formula; symmetry; functional; static relative permittivity
CrVO₄; Imma; r2SCAN+U, with HSE06's ε∞; 19.8
pyrochlore Gd₂Sn₂O₇; -; r2SCAN, with HSE06's ε∞; 18.1
monoclinic InNbO₄; -; r2SCANh; 19.1
HoSnF7; P21; r2SCAN0; 5.9